At the r2SCAN on HSE06 geometries level, the Ta<sub>Hf</sub>–Sr<sub>Hf</sub> pair in monoclinic HfO<sub>2</sub> (P2<sub>1</sub>/c) (charge -2, spin 1/2, about C1 symmetry, nucleus: O with 1 Hf at 1.98 Å, 1 Ta at 2.00 Å and 1 Sr at 2.43 Å, 2.0 Å from the atom with the most spin) (remark: in a test radical the isotropic part was over 25% off the all-electron value) shows an isotropic hyperfine interaction with the oxygen-17 nucleus of 1.55 MHz and an anisotropic ¹⁷O hyperfine coupling constant b (A∥ = a + 2b) of -3.18 MHz.